DFT results

| Compound | Symmetry | Method | Result |
|---|---|---|---|
| MgBeTe2 | I-42d | HSE06 | calculated E_gap 2.86 eV |
| HgBiAs | No. 156 | r2SCAN+rVV10 | shear modulus 14 GPa; modulus of elasticity 36 GPa |